First-principles data

With HSE06 ΔSCF on r²SCAN+rVV10 geometries, we obtain for an N atom (in Cl2H3HfN2; bonded to H, N and Hf; accepting an H bond from O) of the adsorbed product of the step O-HfCl3* + N2H4 → O-HfCl2(NHNH2)* + HCl (earlier: HfCl4 binds at O-H and loses Cl as HCl) on α-cristobalite SiO2(101) with 4.9 single silanols per nm² (coverage 0.61 per nm²) (remark: not checked against measurements; the product may have lower forms) a N 1s binding energy shift relative to N bonded to 2 H and N in gas-phase N2H4 of -1.28 eV. Calculations on interstitial Au in beta-Si3N4 in P63/m (charge +1, atom: N with 3 Si at 1.77 to 1.78 Å and 1 Au at 2.37 Å, 2.4 Å from the defect) with HSE06 ΔSCF on r²SCAN geometries (remark: such values missed their lab check) yield a N 1s binding energy shift with respect to the corresponding site in the pristine bulk of 0.95 eV and a N 1s core-level shift with respect to the site-averaged pristine bulk value of 1.05 eV.